compound	symmetry	case	functional	remark	result
Mo in place of one Ru atom 2.3 Å below the stepped Ru(10-15) surface	-	-	rev-vdW-DF2	-	height of Mo relative to the top atomic plane of the clean surface -2.25 Å; distance of Mo from the ideal lattice position 0.04 Å; minimum Mo–Ru interatomic distance 2.52 Å; Mo Bader charge 0.82 e; maximal displacement magnitude among host atoms 0.03 Å
bare TiN(100) slab	-	recoil ejection of N from the surface, kick 50° from the outward normal at a random open azimuth to the N atom, which has 5 N-Ti bonds to the surface and is outermost, 0.71 nm² cell at 0 K	PBEsol on r²SCAN geometries	not checked against measurements	vertical dissociation energy for removing a neutral nitrogen atom at fixed geometry 8.94 eV
gas-phase protolysis IrCp(CO)2 + HCl → IrCl(CO)2 + CpH	-	-	CCSD(T)//ωB97X-D3(BJ)	the same calculation in ωB97M-V missed its lab check on activation energies; a lower saddle may exist; its basis overbinds saddles with such heavy atoms, so the barrier is probably too low	activation enthalpy at 298 K relative to the separated reactants on the singlet surface 145.6 kJ mol⁻¹
a Si dangling bond (backed by two Si and one O) with added H near the interface of HfO2/SiO2 on Si(001)	-	0.5 Å into the Si from interface 4, the lower (001) face of Si against SiO2	HISS	one site in one model; shallow levels aren't counted; a lower structure may be missing	stable charge state throughout the Si band gap 0.00 e
a-InGaZnO4 at a low density of 4.75 g/cm³	-	O atom (bonded to 4 In; 3.87 Å from the defect) at interstitial H (charge +1; as a hydroxyl; nearest metals In at 2.6 Å, In at 2.6 Å, In at 3.0 Å, Ga at 3.0 Å and Zn at 3.3 Å)	LAK on r²SCAN geometries	such values missed their lab check; a learned potential made the glass	¹⁷O C_Q 1.85 MHz
Al1 Li2 Pd1	F-43m	-	RPBE	not checked against measurements	resistivity–mean free path product, constant-λ approximation 8.52 ×10⁻¹⁶ Ω m²
Al	Fm-3m	(111) cleavage through a layer of interstitial H, 14.52 H atoms/nm² (1 per primitive in-plane cell), charge-neutral supercell, cleaved between atomic layers 2.30 Å apart	r2SCAN	the guests by themselves already part the crystal	traction at a rigid opening displacement of 2.2 Å 1.68 GPa
gas-phase dissociative ionization e⁻ + InMe(OAc) → In(OAc) + CH3⁺ + 2 e⁻	-	-	PBE0-D3(BJ)//ωB97X-D3(BJ)	not checked against measurements	thermochemical threshold at 0 K 10.74 eV
pristine anatase TiO2(101)	-	etch step ClF3(g) → ClF2 (on 1 O) + F (on 1 Ti) (ClF3 breaking its Cl-F bond), in-plane cell area of 1.16 nm²	r²SCAN+rVV10	not checked against measurements	E_ads of the reactant (negative if bound) -1.22 eV; ΔE_rxn from isolated reactants to product -1.38 eV
MoF6 adsorbed on a free monolayer of h-BN	-	coverage 0.74 per nm², intact	r²SCAN+rVV10	-	adsorbate net charge from Bader analysis -0.08 e; adsorption-induced vacuum level shift 0.13 eV
freestanding (001)-oriented ZrO2 thin film 6 cation layers thick, cut from the ferroelectric orthorhombic Pca2_1 phase	-	[001] polar axis, chlorine replacing oxygen 2 for 1, 1 O replaced per 27 Å² on each face, face polarity from the unrelaxed cut	r²SCAN+rVV10	not checked against measurements; the film left that phase as it relaxed, and what it became depends on the search	layer-averaged cation Bader charge (cation layer 1, numbered from the positive face of the polarisation) 2.57 e; layer-averaged cation Bader charge (cation layer 2, numbered from the positive face of the polarisation) 2.68 e; layer-averaged cation Bader charge (cation layer 3, numbered from the positive face of the polarisation) 2.68 e; layer-averaged cation Bader charge (cation layer 4, numbered from the positive face of the polarisation) 2.68 e; layer-averaged cation Bader charge (cation layer 5, numbered from the positive face of the polarisation) 2.68 e; layer-averaged cation Bader charge (cation layer 6, numbered from the positive face of the polarisation) 2.57 e
gas-phase ligand-exchange reaction VCl4 + Al(CH3)3 → V(CH3)Cl3 + Al(CH3)2Cl	-	-	PBE0-D3(BJ)//ωB97X-D3(BJ)	not checked against measurements	enthalpy change of the reaction at 298 K -47.6 kJ mol⁻¹
a free-standing (101) film of 8 cation layers cut from polar orthorhombic (Pca21) HfO2	-	polar axis c, with 1 × (O added as a peroxide) on each face per 36 Å² cell	HSE06 on r²SCAN+rVV10 geometries	not checked against measurements	E(parent bulk) − E(monoclinic P21/c bulk) 72.4 meV per cation
4H-SiC	P63mc	Mo on C's site, on the 2b site with 4 Si neighbours at a mean 1.88 Å, in the growth that favours it most, with chemical potentials relative to the elements of -0.31 eV for Mo and -0.04 eV for C	r²SCAN with HSE06 band edges	not converged with the cell's size; not checked against measurements	energy of formation for net charge +2 with the electron chemical potential at the VBM 5.52 eV; energy of formation for net charge +1 with the electron chemical potential at the VBM 6.82 eV; energy of formation for net charge 0 with the electron chemical potential at the VBM 8.62 eV; energy of formation for net charge -1 with the electron chemical potential at the VBM 11.64 eV; energy of formation for net charge -2 with the electron chemical potential at the VBM 14.98 eV; formation energy with the Fermi level at midgap 8.38 eV
the gas-phase dissociation SiHFClI → SiFClI + H	-	-	r²SCAN-D4//ωB97X-D3(BJ)	not checked against measurements	energy required to break the bond at T = 0 K 3.64 eV
amorphous In-Ga-Zn-O (In:Ga:Zn = 1:3:2)	-	O atom (bonded to 1 In, 1 Ga and 1 Zn; 2.51 Å from the defect) at an O vacancy holding one H (charge +1; as H on metal; the missing O was bonded to 3 Ga; nearest metals Ga at 1.7 Å, Ga at 1.9 Å, Ga at 2.0 Å, Zn at 3.5 Å and Zn at 3.5 Å)	HSE06 on r²SCAN geometries	such values missed their lab check; a learned potential made the glass	¹⁷O C_Q 5.90 MHz